Calculated properties

Ag2InGe in P21/m; r2SCAN; energy of formation -0.01 eV/atom
In2WN2 in P63/mmc; r2SCAN; energy of formation -0.28 eV/atom
BiCu3SnS4 in P3m1; r2SCAN+rVV10; energy of formation -0.28 eV/atom
YCrMoN4 in P-1; r2SCAN; energy of formation -0.91 eV/atom
CuZnNiO3 in C2; r2SCAN+U; energy of formation -1.19 eV/atom
SrV3NSe4 in Cmc21; r2SCAN; energy of formation -1.23 eV/atom
WGaSi in P6222; r2SCAN; energy of formation -0.12 eV/atom
Zn4Ge4SbAs7 in F-43m; r2SCAN; energy of formation -0.08 eV/atom
Cu2ZrRuO6 in P1; r2SCAN; energy of formation -1.64 eV/atom
Sc4Mn in C2/m; r2SCAN; energy of formation 0.02 eV/atom
ScHg2Sn in I4/mmm; r2SCAN+rVV10; energy of formation -0.27 eV/atom
InGa2Ge3 in Cm; r2SCAN; energy of formation 0.05 eV/atom
YCu5O4 in P2/c; r2SCAN+rVV10; energy of formation -1.29 eV/atom
Pt4CuSb3 in Cmcm; r2SCAN+rVV10; energy of formation -0.31 eV/atom
WSeF2 in Pccn; r2SCAN+U+rVV10; energy of formation -1.69 eV/atom
antimony(III,V) oxide in C2; r2SCAN; energy of formation -1.34 eV/atom; vs expt.: SbO2 (phase not stated): formation enthalpy -475.2 kJ/mol
PtWCl6 in P-1; r2SCAN+rVV10; energy of formation -0.84 eV/atom
TiSn2As4 in P3m1; r2SCAN+rVV10; energy of formation -0.30 eV/atom
InGa2AlO6 in P21/c; r2SCAN; energy of formation -2.29 eV/atom
full-Heusler ScPd2Pb; r2SCAN; energy of formation -0.69 eV/atom
calcium magnesium oxide in Cmc21; r2SCAN; energy of formation -3.02 eV/atom
Li3Ni10Mn2O16 in P2221; r2SCAN+U; energy of formation -1.49 eV/atom
Ru2O5 in C2/c; r2SCAN; energy of formation -1.03 eV/atom
hafnium monoxide in C2/m, NM calculation; r2SCAN; energy of formation -2.82 eV/atom
ScMn3P3 in Cm; r2SCAN+rVV10; energy of formation -0.86 eV/atom
La21Mn8Sn7C12 in Fm-3m; r2SCAN; energy of formation -0.53 eV/atom
YCoMnO5 in P21/c; r2SCAN+U; energy of formation -2.29 eV/atom
ZrSn2O6 in P42/mnm; r2SCAN+rVV10; energy of formation -2.52 eV/atom
R-phase BFO; r2SCAN+U; energy of formation -1.53 eV/atom
HgTe in P42/mnm; r2SCAN+rVV10; energy of formation -0.10 eV/atom; vs expt.: HgTe (F-43m): formation enthalpy -7.6 kcal/mol, or -0.165 eV/atom (298 K)
Y7Ge in P21/c; r2SCAN; energy of formation -0.27 eV/atom
Ru3Ge7 in Im-3m; r2SCAN; energy of formation -0.16 eV/atom